isolated slab of 6 cation layers cleaved from bulk rutile GeO₂ (P42/mnm) along the (100) plane, 3 adsorbed H₂O per face in a 2×2 cell (51 Å²) by r2SCAN+rVV10 (remark: not checked against measurements) => separation of cation layers 1 and 2 (layer 1 outermost, mean of the two faces) 2.216 Å, separation of cation layers 2 and 3 (layer 1 outermost, mean of the two faces) 2.208 Å, separation of cation layers 3 and 4 (layer 1 outermost, mean of the two faces) 2.207 Å
free-standing (001) slab of antipolar orthorhombic (Pbca) Hf₀.₅Zr₀.₅O₂ with 6 cation layers, cations ordered in alternating Hf and Zr planes, 2 HF added to each face of the 53 Å² surface cell, Miller indices for a 10.0 × 5.2 × 5.1 Å cell by r2SCAN+rVV10 (remark: not checked against measurements) => separation of cation layers 1 and 2 (layer 1 outermost, mean of the two faces) 2.466 Å, separation of cation layers 2 and 3 (layer 1 outermost, mean of the two faces) 2.528 Å, separation of cation layers 3 and 4 (layer 1 outermost, mean of the two faces) 2.522 Å
free-standing (110) film of 10 cation layers cut from zinc blende (F-43m) GaN, planes indexed in a 4.5 × 4.5 × 4.5 Å lattice, (2×2) surface mesh, loading of 3 H₂O/57 Å² on each face by r2SCAN+rVV10 (remark: not checked against measurements) => separation of cation layers 1 and 2 (layer 1 outermost, mean of the two faces) 1.668 Å, separation of cation layers 2 and 3 (layer 1 outermost, mean of the two faces) 1.555 Å, separation of cation layers 3 and 4 (layer 1 outermost, mean of the two faces) 1.606 Å, separation of cation layers 4 and 5 (layer 1 outermost, mean of the two faces) 1.580 Å, separation of cation layers 5 and 6 (layer 1 outermost, mean of the two faces) 1.597 Å
free-standing (100) slab of antipolar orthorhombic (Pbca) HfO₂ with 7 cation layers, bare slab, Miller indices for a 10.0 × 5.2 × 5.0 Å cell by r2SCAN+rVV10 (remark: not checked against measurements) => vertical distance from cation layer 1 to cation layer 2, counted from the face where the vacuum level is higher 2.638 Å, vertical distance from cation layer 3 to cation layer 4, counted from the face where the vacuum level is higher 2.679 Å, vertical distance from cation layer 4 to cation layer 5, counted from the face where the vacuum level is higher 2.303 Å, vertical distance from cation layer 5 to cation layer 6, counted from the face where the vacuum level is higher 2.693 Å, vertical distance from cation layer 6 to cation layer 7, counted from the face where the vacuum level is higher 2.249 Å